Calculated properties

According to r2SCAN, PmSmMgSiO₆ (P2₁) has a shear elastic modulus of 109 GPa and a tensile modulus of 271 GPa.

At the r2SCAN level, Ti2GeSi3 (C2221) shows a shear elastic modulus of 115 GPa and a tensile modulus of 271 GPa.

At the r2SCAN+U level, RbLa₇Cu₁₆O₃₂ (P2) shows a shear elastic modulus of 48 GPa and a tensile modulus of 129 GPa.

At the r2SCAN level, LiTi₉Ta₄NS₂₅ (P3) shows a shear elastic modulus of 24 GPa and a tensile modulus of 57 GPa.

At the r2SCAN level, Ta4Nb2Al7 (R-3m) shows a shear elastic modulus of 102 GPa and a tensile modulus of 255 GPa.

According to r2SCAN, CrMn4Si2 (P4/nmm) has a shear elastic modulus of 77 GPa and a tensile modulus of 193 GPa.

At the r2SCAN+rVV10 level, InSbSe3 (P21/m) shows a shear elastic modulus of 17 GPa and a tensile modulus of 45 GPa.

At the r2SCAN+rVV10 level, KS₆ (P1) shows a shear elastic modulus of 6 GPa and a tensile modulus of 15 GPa.

At the r2SCAN level, CsRbSc₄Hf₄N₁₀ (P2/m) shows a shear elastic modulus of 99 GPa and a tensile modulus of 246 GPa.

According to r2SCAN, Sc₄GeSe₂ (Cmcm) has a shear elastic modulus of 40 GPa and a tensile modulus of 103 GPa.

At the r2SCAN level, Sc₄As₃Te (Cmmm) shows a shear elastic modulus of 58 GPa and a tensile modulus of 142 GPa.

At the r2SCAN+rVV10 level, Sc₂PS (R-3m) shows a shear elastic modulus of 73 GPa and a tensile modulus of 177 GPa.

According to r2SCAN+rVV10, GeTeO5 (P21/c) has a shear elastic modulus of 99 GPa and a tensile modulus of 247 GPa.

According to r2SCAN, Lu₂W₂O₉ (Cmc2₁) has a shear elastic modulus of 62 GPa and a tensile modulus of 159 GPa.

According to r2SCAN, TaNi5Be2 (P4/nmm) has a shear elastic modulus of 118 GPa and a tensile modulus of 301 GPa.

According to r2SCAN, Co₈Ir (I4/mmm) has a shear elastic modulus of 104 GPa and a tensile modulus of 269 GPa.

At the r2SCAN level, Ta₄₉Ni₁₁Si₁₂ (P422) shows a shear elastic modulus of 126 GPa and a tensile modulus of 320 GPa.

At the PBEsol level, Ti₂Rh₃GeSb₃ (P3m1) shows a shear elastic modulus of 22 GPa and a tensile modulus of 64 GPa.

At the r2SCAN level, BaZr4Tc3Sb (P4/nmm) shows a shear elastic modulus of 38 GPa and a tensile modulus of 95 GPa.

According to r2SCAN, InSi18As6 (C2/m) has a shear elastic modulus of 20 GPa and a tensile modulus of 51 GPa.

At the r2SCAN level, Hf15RuO32 (P1) shows a shear elastic modulus of 100 GPa and a tensile modulus of 261 GPa.

According to r2SCAN, Zn₂Ge₃O₈ (Cc) has a shear elastic modulus of 85 GPa and a tensile modulus of 222 GPa.

At the r2SCAN level, C15 TaCr₂ shows a shear elastic modulus of 84 GPa and a tensile modulus of 228 GPa.

According to r2SCAN+D4, CdP2O6N2H6 (P-3) has a shear elastic modulus of 17 GPa and a tensile modulus of 46 GPa.